[r2SCAN+rVV10] amorphous As2Se3, reaction As-Se + NH3 → As-NH2 + H-Se of one molecule with one As-Se bond, at one 2.43 Å bond picked for a low transition state and for a low product, with the attacked As bonded to 3 Se, and the leaving Se to 2 As at an angle of 91° to the bond, in the product (remark: a learned potential made the glass): separation between the As under attack and the departing Se = 3.62 Å, d(As–N) between the attacked atom and the N from the molecule = 1.86 Å, distance between the N of the molecule and the transferred H = 4.23 Å, distance of the transferred hydrogen atom from the leaving selenium atom = 1.48 Å